In2BiAs (space group P-4m2) by SevenNet-0+D3(BJ) (machine-learned potential) -> incompressibility 42 GPa
PbCa3O4 (space group Pm-3m) by HSE06 hybrid DFT -> incompressibility 103 GPa
Cr2Fe5Ni (space group I4/mmm) by PET-OMat-S (machine-learned potential) -> incompressibility 109 GPa
BaAg2ZnSi (space group Imm2) by PET-MAD-S 1.6 (machine-learned potential) -> incompressibility 53 GPa
Pt5Zn (space group P4/mmm) by r2SCAN meta-GGA -> incompressibility 245 GPa
Fe7InN2 (space group Fm-3m) by GGA-PBEsol -> incompressibility 97 GPa
CoTaMo4 (space group Cmmm) by PET-OMat-S (machine-learned potential) -> incompressibility 213 GPa
MnFe3Pt12 (space group Im-3m) by GGA-PBEsol (remark: not the ground state) -> incompressibility 254 GPa
CsRbAuBr4 (space group Pmmm) by MACE-MPA-0 (machine-learned potential) -> incompressibility 7 GPa
AuIn3Sb2Te2 (space group P-4m2) by GGA-PBEsol -> incompressibility 46 GPa
Mg2NbN3 (space group C2/c) by GGA-PBEsol -> incompressibility 151 GPa
PtCoAl (space group P-62m) by GGA-PBEsol -> incompressibility 189 GPa